[r2SCAN] Zr3TaC4 (space group Pm-3m, cubic) (remark: metallic, and in good metals electrons carry most of the heat): electron thermal conductivity k_e at 300 K (WF law) = 36 W m-1 K-1, K/G = 1.31, speed of longitudinal sound waves = 7.88 km/s, transverse elastic wave velocity v_t = 4.85 km/s, average speed of sound = 5.35 km/s, θ_D = 687 K, κ_ph,min = 1.8 W m-1 K-1
[r2SCAN] Hf2Fe2Ir2GaAl (space group P-4m2, tetragonal): 5d orbital population per Hf atom (occupied states) = 3.1, occupied Hf 5d band center relative to the valence band maximum = -3.37 eV, 3d orbital population per Fe atom (occupied states) = 7.0, occupied Fe 3d band center relative to the valence band maximum = -1.54 eV, 5d orbital population per Ir atom (occupied states) = 8.0, occupied Ir 5d band center relative to the valence band maximum = -3.71 eV
[r2SCAN] Sc3Mg3PtSi2 (space group P-62m): ρλ product along the least favorable axis = 61.1 ×10⁻¹⁶ Ω m²
[r2SCAN] Y2Ir4ZnSn3 (space group P-4m2, tetragonal): orbital-resolved DOS at E_F for Y 4d (eV⁻¹ per Y atom) = 0.72, orbital-resolved DOS at E_F for Ir 5d (eV⁻¹ per Ir atom) = 0.48, orbital-resolved DOS at E_F for Zn 3d (eV⁻¹ per Zn atom) = 0.016, orbital-resolved DOS at E_F for Sn 5s (eV⁻¹ per Sn atom) = 0.057, orbital-resolved DOS at E_F for Sn 5p (eV⁻¹ per Sn atom) = 0.39
[r2SCAN] ZrSnGe (space group Cmcm, orthorhombic): atomic volume = 20.6 Å^3/atom
[r2SCAN+rVV10] Ag2GeTe3 (space group Imm2, orthorhombic): ρλ product along the least favorable axis = 202 ×10⁻¹⁶ Ω m²
[r2SCAN] HfZrZn (space group Fmmm, orthorhombic): electronic density of states at the Fermi level N(E_F) = 0.77 per eV per atom
[r2SCAN] Ba2MgAu6Si (space group R-3m): nearest-neighbour bond length d(Au–Si) = 2.46 Å, nearest-neighbour bond length d(Mg–Au) = 2.67 Å, nearest-neighbour bond length d(Ba–Au) = 3.57 Å